compound	space group	case	theory	result	lab value
VPt8	#139	-	r2SCAN+rVV10	density 20.08 g/cm³; energy above competing phases -33 meV/atom; cohesive energy 6.29 eV/atom; states at Fermi level 1.01 per eV per atom	-
Y3SbTe2	C2/m	-	DFT-PBEsol	density 6.29 g/cm³; energy above competing phases 6 meV/atom; states at Fermi level 0.46 per eV per atom	-
Ti2Pd5Pt5	#12	-	DFT-r2SCAN	density 14.81 g/cm³; energy above competing phases 6 meV/atom; cohesive energy 5.46 eV/atom; states at Fermi level 0.73 per eV per atom	-
CaPd2Pt3	P6/mmm	-	DFT-r2SCAN	density 12.89 g/cm³; energy above competing phases 11 meV/atom; cohesive energy 5.10 eV/atom; states at Fermi level 0.58 per eV per atom	-
Cd3N2	Ia-3	no spin	DFT-r2SCAN	density 7.61 g/cm³; cohesive energy 2.13 eV/atom; states at Fermi level 0.019 per eV per atom	Cd3N2 (Ia-3): density = 7.67 g/cm³
ZrCoGe	#62	-	DFT-r2SCAN	density 7.90 g/cm³; energy above competing phases -54 meV/atom; cohesive energy 5.44 eV/atom; states at Fermi level 0.64 per eV per atom	-
Sr4Nb5O15	#12	-	r2SCAN+rVV10	density 5.49 g/cm³; energy above competing phases -1 meV/atom; cohesive energy 6.69 eV/atom; states at Fermi level 0.21 per eV per atom	-
Sc2Pt5Ga	#55	-	DFT-r2SCAN	density 14.89 g/cm³; energy above competing phases 4 meV/atom; cohesive energy 6.01 eV/atom; states at Fermi level 0.52 per eV per atom	-
GaAlTeO6	#102	-	r2SCAN+rVV10	density 5.96 g/cm³; energy above competing phases 3 meV/atom; cohesive energy 5.02 eV/atom	-
Tl2PbHfSe4	#15	-	r2SCAN+rVV10	density 8.24 g/cm³; energy above competing phases -11 meV/atom; cohesive energy 4.11 eV/atom	-
Pt3Te2	#155	-	r2SCAN+rVV10	density 13.33 g/cm³; energy above competing phases 49 meV/atom; cohesive energy 4.92 eV/atom; states at Fermi level 0.30 per eV per atom	-
Ba24Mn7NbO40	#119	-	r2SCAN+U	density 5.82 g/cm³; energy above competing phases 64 meV/atom; states at Fermi level 0.16 per eV per atom	-
Co8AuGe8Te7	P1	-	DFT-r2SCAN	density 8.37 g/cm³; energy above competing phases 88 meV/atom; cohesive energy 3.72 eV/atom; states at Fermi level 0.06 per eV per atom	-
tungstenite (tungsten(IV) sulfide)	#194	no spin	r2SCAN+rVV10	density 7.48 g/cm³; cohesive energy 5.76 eV/atom	WS2 (P63/mmc): cohesive energy = 5.71 eV per atom (heats of formation); WS2 (tungstenite, P63/mmc): density = 7.75 g/cm³
Sc2InTe4	#63	-	DFT-r2SCAN	density 5.69 g/cm³; energy above competing phases 100 meV/atom; cohesive energy 3.86 eV/atom; states at Fermi level 0.18 per eV per atom	-
PrMo6S8	R-3	-	DFT-r2SCAN	density 5.77 g/cm³; energy above competing phases -52 meV/atom; states at Fermi level 0.40 per eV per atom	-
KCuZrS3	Cmcm	-	DFT-r2SCAN	density 3.71 g/cm³; energy above competing phases -73 meV/atom; cohesive energy 4.71 eV/atom	-
SmAgSi	#189	-	DFT-r2SCAN	density 7.58 g/cm³; energy above competing phases -19 meV/atom; states at Fermi level 0.13 per eV per atom	-
PrAuAl2	R-3m	-	DFT-r2SCAN	density 7.95 g/cm³; energy above competing phases 74 meV/atom; states at Fermi level 0.58 per eV per atom	-
TaRhAl	#62	-	DFT-r2SCAN	density 11.10 g/cm³; energy above competing phases 248 meV/atom; cohesive energy 6.20 eV/atom; states at Fermi level 0.61 per eV per atom	-
PrPa2O6	#164	-	DFT-r2SCAN	density 9.27 g/cm³; energy above competing phases 3 meV/atom; states at Fermi level 0.31 per eV per atom	-
PbBi4S7	#8	-	r2SCAN+rVV10	density 6.77 g/cm³; energy above competing phases 8 meV/atom; cohesive energy 3.36 eV/atom	PbBi4S7 (orthorhombic): density = 6.97 g/cm³
Zr2Au3	#129	-	r2SCAN+rVV10	density 13.53 g/cm³; cohesive energy 5.31 eV/atom; states at Fermi level 0.41 per eV per atom	-
MnCoAl5	Cmcm	-	DFT-r2SCAN	density 4.20 g/cm³; energy above competing phases 13 meV/atom; cohesive energy 4.01 eV/atom; states at Fermi level 0.31 per eV per atom	-
UReB3	#194	-	DFT-r2SCAN	density 13.37 g/cm³; energy above competing phases -30 meV/atom; cohesive energy 6.89 eV/atom; states at Fermi level 0.47 per eV per atom	-
Ag2HgGeSeS3	#8	-	DFT-r2SCAN	density 5.77 g/cm³; energy above competing phases 12 meV/atom; cohesive energy 2.95 eV/atom	-
Mg4ReIn8Sn3As16	#119	-	r2SCAN+rVV10	density 5.23 g/cm³; energy above competing phases 83 meV/atom; cohesive energy 3.29 eV/atom	-
Heusler Cu2TiAl	-	-	DFT-r2SCAN	density 6.27 g/cm³; energy above competing phases -21 meV/atom; cohesive energy 4.35 eV/atom; states at Fermi level 0.40 per eV per atom	-
AuIn15As16	I-43m	-	r2SCAN+rVV10	density 5.81 g/cm³; energy above competing phases 44 meV/atom; cohesive energy 3.18 eV/atom; states at Fermi level 0.17 per eV per atom	-
DyZnPO	R-3m	-	DFT-r2SCAN	density 6.98 g/cm³; energy above competing phases -44 meV/atom	-
PaAu2	#191	no spin	r2SCAN+rVV10	density 17.12 g/cm³; cohesive energy 5.35 eV/atom; states at Fermi level 0.62 per eV per atom	-
RbYMnWO6	#4	-	r2SCAN+U	density 5.97 g/cm³; energy above competing phases 27 meV/atom	-